Calculated properties

When C on O's site in α-quartz SiO2 (space group P3221) (charge -1, spin 1/2, about C1 symmetry, nucleus: Si with 3 O at 1.65 to 1.66 Å and 1 C at 1.74 Å, 1.74 Å from the atom with the most spin) is calculated with DD-PBE0 on HSE06 geometries, the local spin population from Voronoi analysis is 0.041 electrons.